Computed values

We ran PBE on the (112̄0) surface plane of MgCd₂Te₃ (space group P3m1) (slab thickness = 7.0 Å) and found that its surface energy is 0.26 J/m2.

We ran PBEsol on a slab model of the (110) surface of BeFeNiSi (about 8 Å thick, with magnesium in place of the outermost beryllium) and found that its mean distance to the nearest neighbour is 2.298 Å, its height between the outermost atoms is 7.532 Å and its distance from a replaced site to the nearest atom of the rest of the film is 2.562 Å.

We ran PET-OMat-S (machine-learned potential) on the (001) surface plane of BaAg₂SnSe₄ (space group I222) (slab thickness = 4.3 Å) and found that its surface energy is 0.22 J/m2.

We ran PBE on Li₂HfWO₆ (space group C2) and found that its volume is 12.6 Å³/atom.

We ran r2SCAN+rVV10 on an atomically thin sheet of MoPtS₃Se (space group Pm) (3-layer stack) and found that its electron affinity is 5.61 eV.

We ran LDA on Rh₂CoNiTi₂Al₂ (space group Cmmm) (remark: doubtful: it includes the strain energy of another functional's geometry) and found that its energy of mixing from Rh2CoNiAl4 and Rh2CoNiTi4 in the P4/mmm structure is -33.26 meV/atom.

When LuIn3 (space group Pm-3m) is calculated with PBE (remark: doubtful), the density of states within about 0.4 eV of the Fermi level is 0.359 states/eV per atom.

We ran r2SCAN on a tungsten dopant on a vanadium site (8-fold site) in hexagonal pentavanadium trisilicide (substitution level 1/20) and found that its density of states within about 0.4 eV of the Fermi level is 0.716 states/eV per atom, its spin polarisation near the Fermi level is 11.46 % and its largest spin moment on one atom is 0.804 μB.

We ran MACE-MPA-0 (machine-learned potential) on a silver dopant on a silicon site (site 2 of 4) in silica (space group P1) (substitution level 1/8) and found that its substitution energy is 10.65 eV.

We ran PET-MAD-S 1.6 (machine-learned potential) on B substituting for C (site 3 of 4) in Si2CGe (space group P3m1) (1 in 12) and found that its substitution energy is -0.59 eV.

When a neutral selenium vacancy defect in ordered ZnS₀.₅Se₀.₅ (space group C222) (in-plane biaxial strain of +0.75%, (110) orientation (pseudocubic {100}), 32-atom simulation cell, elemental phases as reference) is calculated with PBE+D3(BJ) (remark: doubtful: it includes the strain energy of another functional's geometry), the defect formation energy is 3.74 eV.

When Al₇SnTe₂Se₂S₄ (space group Cm) (middle impurity pair) is calculated with PBE+D3 (remark: doubtful: it includes the strain energy of another functional's geometry), the interaction energy of the pair (negative for attraction) is -0.181 eV.

When an atomically thin sheet of matlockite-type bismuth oxychloride (thickness 1 layer) is calculated with r2SCAN+D4, the computed smallest direct gap is 3.917 eV. In experiments on bulk BiOCl (P4/nmm), the smallest direct gap is 3.5 eV (298 K, optical absorption).

When the (101̄0) surface plane of AuZn (space group P6₃/mmc) (slab thickness = 13.6 Å) is calculated with PBEsol, the work function is 4.10 eV.

When a neutral tellurium vacancy defect in ordered ZnTe₀.₅Se₀.₅ (space group P4̄m2) (32-atom simulation cell, with respect to the elemental phases) is calculated with r2SCAN, the defect formation energy is 3.16 eV.

We ran LDA on a lead dopant on a lithium site (next to 4 Bi and 4 Li) in cubic lithium bismuthide (space group Fm3̄m) (substitution level 1/24) (remark: doubtful) and found that its net spin moment of the cell is 0.232 μB and its largest spin moment on one atom is 0.006 μB.